- amorphous In-Ga-Zn oxide (In:Ga:Zn = 5:1:6), O atom (neighbours Zn at 1.96 Å (which has 4 O), Ga at 1.99 Å (3 O), Zn at 2.00 Å (4 O), Zn at 2.09 Å (4 O); 3.05 Å from the defect) at an O vacancy (charge 0; the missing O was bonded to 1 In, 1 Ga and 1 Zn; nearest metals Ga at 1.5 Å, Zn at 1.7 Å, In at 2.4 Å, Zn at 3.2 Å and In at 3.7 Å): HSE06 ΔSCF on r2SCAN geometries (remark: not checked against measurements; a learned potential made the glass) core-electron binding energy shift ΔCEBE of O 1s from the O mean in the defect-free film 0.23 eV
- gaseous Sc(OMe)3, name: trimethoxoscandium: ωB97M-V without VV10//ωB97X-D3(BJ) (remark: not checked against measurements) mean static electronic polarizability volume α′ 13.2 Å³
- Al₃Sc (scandium trialuminide) (Pm3̄m): RPBE on rescaled r2SCAN geometries bulk N(EF) 0.328 states/(eV atom)
- β-silicon nitride: rev-vdW-DF2 (remark: has imaginary modes) phonon cutoff frequency ν_max, excluding LO–TO splitting 1031 cm-1, zero-point vibrational energy 0.112 eV per atom, vibrational entropy S_vib(298 K), per mol f.u. 66.2 J/(mol K)
- dissociation of adsorbed BO into adsorbed B and O on the Ru/Si-terminated (110) surface of CsCl-type RuSi: optB88-vdW//rev-vdW-DF2 (remark: the same calculation in rev-vdW-DF2 missed its lab check; the surface itself rearranges) activation barrier relative to the adsorbed reactant 2.30 eV
- Hf (P63/mmc), O trapped at a vacancy, O next to 5 Hf, including the vacancy's formation, O taken from O2 gas: PBEsol on rescaled r2SCAN geometries (remark: not checked against measurements; a site further from the vacancy may bind it more) E_sol (no ZPE) -3.38 eV, solution energy including r2SCAN zero-point energy -3.35 eV
- rutile TiO2 with 2 La for Ti and 1 O vacancy in 8 formula units, lowest arrangement found, (001) film at -2% biaxial strain, space group P1: DFT (LDA) (remark: not checked against measurements; the rutile cell is partly reconstructed) calculated band gap Eg 2.71 eV
- hydrogenated a-SiC containing 42 atom % H (Si₄₀C₄₄H₆₀ supercell), one He atom, at the bottleneck of one simulation cell, centered 1.22 Å from the nearest atom of the unperturbed glass, shortest guest–host contact He···H 2.04 Å: r2SCAN+rVV10 (remark: the glass is a bond-switching model) jump length across the barrier 7.3 Å, largest net atomic displacement in the glass network on barrier crossing 0.2 Å, single-hop migration barrier from the shallower site (coarser settings) 0.29 eV, activation energy for that single hop out of the deeper well (coarser computational settings) 0.31 eV